| formula | space group | case | method | theoretical electronic band gap [eV] |
|---|---|---|---|---|
| Zn2MnNbO6 | P1 | - | DFT-PBEsol | 0.36 |
| (010)-oriented Ta3W2Mo3 surface | Immm | 4.5 Å thick film | DFT-HSE06 | 0.00 |
| (110)-oriented MnAu2Ga surface | Fm-3m | 4.5 Å thick film | WC | 0.00 |
| CsRbBi2S4 | C2 | - | DFT-r2SCAN | 2.12 |